DFT results

Co7Mo6 in R-3m, (0001) slab by r²SCAN -> adsorption energy of H2O by r2SCAN -0.97 eV, adsorption energy of NH3 by r2SCAN -1.38 eV, adsorption energy of H2O less that of NH3 by r2SCAN 0.409 eV
BeCu2Pt2 in I4/mmm, (110) slab, slab: large by r²SCAN -> adsorption energy of H2O by r2SCAN -0.49 eV, adsorption energy of NH3 by r2SCAN -0.80 eV, adsorption energy of H2O less that of NH3 by r2SCAN 0.31 eV
Sc4Ni3Ru in P4/mmm, (104) surface by r²SCAN -> adsorption energy of H2O by r2SCAN -0.90 eV, adsorption energy of NH3 by r2SCAN -0.97 eV, adsorption energy of H2O less that of NH3 by r2SCAN 0.074 eV
Ru4ZnP2 in Pnma, (100) surface by r²SCAN -> adsorption energy of H2O by r2SCAN -0.39 eV, adsorption energy of NH3 by r2SCAN -0.87 eV, adsorption energy of H2O less that of NH3 by r2SCAN 0.48 eV
CoTaSi in Pnma by r²SCAN -> adsorption energy of H2O by r2SCAN -1.11 eV, adsorption energy of NH3 by r2SCAN -1.46 eV, adsorption energy of H2O less that of NH3 by r2SCAN 0.347 eV
Cu3Pb in P63/mmc, (10-10) surface by r²SCAN -> adsorption energy of H2O by r2SCAN -0.32 eV, adsorption energy of NH3 by r2SCAN -0.57 eV, adsorption energy of H2O less that of NH3 by r2SCAN 0.255 eV
Ir3Si in I4/mcm, (101) slab by r²SCAN -> adsorption energy of H2O by r2SCAN -0.68 eV, adsorption energy of NH3 by r2SCAN -1.37 eV, adsorption energy of H2O less that of NH3 by r2SCAN 0.687 eV
Ni2O3 in R-3c, (01-12) slab by r²SCAN -> adsorption energy of H2O by r2SCAN -0.95 eV, adsorption energy of NH3 by r2SCAN -1.25 eV, adsorption energy of H2O less that of NH3 by r2SCAN 0.304 eV
Al2Zn3Ag4 in P-1, (010) slab, slab: large by r²SCAN -> adsorption energy of H2O by r2SCAN -0.74 eV, adsorption energy of NH3 by r2SCAN -1.06 eV, adsorption energy of H2O less that of NH3 by r2SCAN 0.319 eV
Cu13Si2 in P-1, (113) surface by r²SCAN -> adsorption energy of H2O by r2SCAN -0.34 eV, adsorption energy of NH3 by r2SCAN -0.69 eV, adsorption energy of H2O less that of NH3 by r2SCAN 0.353 eV
CaBi6O20P4 in P-1, (001) slab by r²SCAN -> adsorption energy of H2O by r2SCAN -0.95 eV
CrCu3Te4 in P-43m, (111) slab by r²SCAN -> adsorption energy of H2O by r2SCAN -0.81 eV, adsorption energy of NH3 by r2SCAN -1.24 eV, adsorption energy of H2O less that of NH3 by r2SCAN 0.429 eV
NiCd in Fd-3m, (111) surface by r²SCAN -> adsorption energy of H2O by r2SCAN -0.64 eV, adsorption energy of NH3 by r2SCAN -1.07 eV, adsorption energy of H2O less that of NH3 by r2SCAN 0.424 eV
Al2AgY in Cmcm, (010) slab, slab: large by r²SCAN -> adsorption energy of H2O by r2SCAN -0.77 eV, adsorption energy of NH3 by r2SCAN -0.95 eV, adsorption energy of H2O less that of NH3 by r2SCAN 0.188 eV
Co2FeGe2 in Pmma, (001) slab by r²SCAN -> adsorption energy of H2O by r2SCAN -0.55 eV, adsorption energy of NH3 by r2SCAN -0.82 eV, adsorption energy of H2O less that of NH3 by r2SCAN 0.271 eV
Tc2WTi in Fm-3m, (110) slab by r²SCAN -> adsorption energy of H2O by r2SCAN -0.88 eV, adsorption energy of NH3 by r2SCAN -1.14 eV, adsorption energy of H2O less that of NH3 by r2SCAN 0.258 eV
MoIr3 in P63/mmc, (0001) surface by r²SCAN -> adsorption energy of H2O by r2SCAN -0.89 eV, adsorption energy of NH3 by r2SCAN -1.36 eV, adsorption energy of H2O less that of NH3 by r2SCAN 0.479 eV
Fe4Ni15As in P4/mmm, (001) surface by r²SCAN -> adsorption energy of H2O by r2SCAN -0.72 eV